DFT results

* ScNaF$_4$ (space group #166), uniaxial [0001] strain of +2.4%, laterally clamped: PBEsol strain energy 1.692 meV/atom, σ$_{uniaxial}$ (tensile > 0) 1.913 GPa
* Ge2Sb2Se2Te3 (space group Cm), +2.4% biaxial strain in the (001) plane: MACE-MPA-0 (machine-learned potential) strain energy 5.287 meV/atom, direction-averaged in-plane stress σ$_{ip}$ (positive for tension) 1.003 GPa
* GeBiSbTe4, ultrathin sheet, +1% biaxial strain in its plane: WC strain energy 1.339 meV/atom, mean in-plane 2D stress (positive = tensile) 1.078 N/m
* C15 LaIr$_2$, -4.5% (001) biaxial strain, out-of-plane dimension fixed: PET-OMAD-S (machine-learned potential) strain energy 102.0 meV/atom, direction-averaged in-plane stress σ$_{ip}$ (positive for tension) -22.02 GPa
* Si$_7$C (space group #156), uniaxially strained by +0.8% along [11$\bar{2}$0]: rev-vdW-DF2 (remark: doubtful: it includes the strain energy of another functional's geometry) strain energy 0.568 meV/atom
* In$_4$AsN$_3$ (space group #215), uniaxially strained by -0.75% along [001]: CHGNet 0.3.0 (machine-learned potential) strain energy 0.086 meV/atom, σ$_{uniaxial}$ (tensile > 0) -0.215 GPa
* ScGaAl$_2$N$_4$ (space group #6), biaxial ε$_∥$ = +3%, (010) plane: PBEsol strain energy 21.69 meV/atom, direction-averaged in-plane stress σ$_{ip}$ (positive for tension) 9.906 GPa
* AgGaSeTe (space group Cc), -2.4% biaxial strain in the (001) plane: MACE-MPA-0 (machine-learned potential) strain energy 4.354 meV/atom, direction-averaged in-plane stress σ$_{ip}$ (positive for tension) -1.050 GPa